{"compound": "SrMnF6", "space_group": "R-3m", "system": "(11-20) surface, 7.1 Å film", "method": "HISS", "electron affinity [eV]": 5.46}
{"compound": "Ca4GeS5", "system": "film with its surfaces parallel to the (100) planes, around 9 Å in thickness, indices relative to the ordered structure's axes", "method": "HSE06", "electron affinity [eV]": 1.59}
{"compound": "strontium orthogermanate", "space_group": "Fddd", "system": "(010) facet, 5.2 Å thin film", "method": "r2SCAN+D3(BJ)-ATM", "electron affinity [eV]": 2.34}
{"compound": "Al2BP3", "space_group": "Imm2", "system": "(100) facet, 9.0 Å thin film", "method": "PBEsol", "electron affinity [eV]": 4.75}
{"compound": "KCNS", "space_group": "Pbcm", "system": "(010) surface, 6.6 Å film", "method": "vdW-DF-C09", "electron affinity [eV]": 1.61}
{"compound": "strontium cadmium antimonide (Sr2CdSb2)", "space_group": "Cmc2_1", "system": "(010) facet, 8.8 Å thin film", "method": "MS0", "electron affinity [eV]": 2.17}
{"compound": "BiSb3Se4Te2", "system": "2D sheet", "method": "HSE06", "electron affinity [eV]": 4.68}
{"compound": "Ba2Si", "space_group": "Pnma", "system": "(010) surface, 10.5 Å film", "method": "HSE06", "electron affinity [eV]": 1.83}
{"compound": "GaAlSSe2", "space_group": "Cc", "system": "(010) surface, 11.5 Å film", "method": "HSE06", "electron affinity [eV]": 3.52}
{"compound": "SrMnTeO6", "space_group": "P312", "system": "(11-20) facet, 10.2 Å thin film", "method": "HSE06", "electron affinity [eV]": 4.38}
{"compound": "YFBr2", "space_group": "Immm", "system": "sheet, 3 layers", "method": "vdW-DF2", "electron affinity [eV]": 4.11}
{"compound": "indium aluminum arsenide (In2AlAs3)", "space_group": "Imm2", "system": "(010) facet, 18.9 Å thin film", "method": "LAK", "electron affinity [eV]": 3.81}
{"compound": "SrAgTeF", "space_group": "P4/nmm", "system": "(100) facet, 10.7 Å thin film", "method": "HISS", "electron affinity [eV]": 2.28}
{"compound": "BiSbS2I2", "space_group": "Pmn2_1", "system": "2D sheet, 2-layer stack", "method": "rev-vdW-DF2", "electron affinity [eV]": 4.26}
{"compound": "Rb2PdF3Br", "space_group": "Amm2", "system": "(110) surface, 3.6 Å film", "method": "PBEsol", "remark": "doubtful: the cells may differ in a second way, such as a distortion that only some of them made, so their differences needn't come from the stated change", "electron affinity [eV]": 3.03}
{"compound": "calcium cadmium antimonide (Ca2CdSb2)", "space_group": "Pnma", "system": "(010) facet, 6.9 Å thin film", "method": "HSE06", "electron affinity [eV]": 3.65}
{"compound": "MgHgZnS3", "space_group": "Imm2", "system": "(010) surface, 8.0 Å film", "method": "PBEsol", "electron affinity [eV]": 4.25}
{"compound": "Cs2PoAt6", "space_group": "Fm-3m", "system": "(111) facet, 6.9 Å thin film", "method": "HISS", "electron affinity [eV]": 3.96}
{"compound": "rubidium carbide (RbC)", "space_group": "Pnma", "system": "(010) facet, 9.4 Å thin film", "method": "HISS+SOC", "electron affinity [eV]": 0.54}
{"compound": "Zn2GeTe4", "space_group": "I-42m", "system": "(101) facet, 5.3 Å thin film", "method": "PBEsol", "electron affinity [eV]": 3.97}
{"compound": "copper tin gallium oxide (CuSn2GaO4)", "space_group": "C2/m", "system": "(100) facet, 16.9 Å thin film", "method": "HSE06", "electron affinity [eV]": 3.01}
{"compound": "In2GaPSb2", "space_group": "I-4m2", "system": "(100) surface, 8.7 Å film", "method": "LDA", "electron affinity [eV]": 4.09}
{"compound": "Ag2HgGeTe4", "space_group": "I-42m", "system": "(100) facet, 6.3 Å thin film", "method": "HSE06", "electron affinity [eV]": 4.05}
{"compound": "ordered GaAs0.5Sb0.5", "space_group": "Pmn2_1", "system": "(100) facet, 4.2 Å thin film", "method": "HSE06", "electron affinity [eV]": 3.60}
{"compound": "lithium barium niobium nitride (Li3Ba2NbN4)", "space_group": "C2/c", "system": "(001) facet, 19.1 Å thin film", "method": "r2SCAN+SOC", "electron affinity [eV]": 1.06}
{"compound": "HgIn4P4S", "space_group": "R3m", "system": "(11-20) facet, 6.2 Å thin film", "method": "LDA", "electron affinity [eV]": 4.54}
{"compound": "ordered GeSe0.5Te0.5", "space_group": "Pmc2_1", "system": "2D sheet, 2-layer stack", "method": "r2SCAN+rVV10", "remark": "doubtful", "electron affinity [eV]": 3.61}
{"compound": "cesium tetrafluoroantimonate", "space_group": "C2", "system": "(100) facet, 11.3 Å thin film", "method": "r²SCAN", "electron affinity [eV]": 2.19}
{"compound": "ytterbium cerium selenide (YbCeSe3)", "space_group": "Cmcm", "system": "(110) facet, 7.6 Å thin film", "method": "r²SCAN", "remark": "4f levels left out", "electron affinity [eV]": 5.07}
{"compound": "Zr2N2Se", "space_group": "P6_3/mmc", "system": "(10-11) facet, 12.2 Å thin film", "method": "HSE06", "electron affinity [eV]": 4.23}
{"compound": "ordered W0.5Mo0.5S2", "system": "2D sheet", "method": "HSE06", "electron affinity [eV]": 4.04}
{"compound": "KTlCl2", "space_group": "R3m", "system": "(11-20) surface, 4.3 Å film", "method": "mBEEF", "electron affinity [eV]": 1.72}